Computed values

Compound & Case & Method & Remark & Result \\
\hline
H-covered pseudomorphic Si0.5Ge0.5(001)-2×1 with the in-plane lattice of Si, film strain −2.0% & reaction SiCl2(g) + H* → SiHCl2* (insertion in a surface bond) at a surface Si atom, 2.36 nm² supercell & rev-vdW-DF2//r²SCAN+rVV10 & not checked against measurements; one random arrangement of the alloy & Ea from the adsorbed state 0.67 eV; apparent barrier referenced to separated reactants 0.11 eV; backward reaction barrier 1.84 eV; overall kinetic barrier (largest cumulative energy climb between any state and a later one) 0.67 eV \\
gas-phase dissociative electron attachment e⁻ + IrMe(CO)4 → IrMe(CO)3⁻ + CO & - & r²SCAN-D4//ωB97X-D3(BJ) & not checked against measurements & thermochemical threshold Eth(0 K) -0.34 eV \\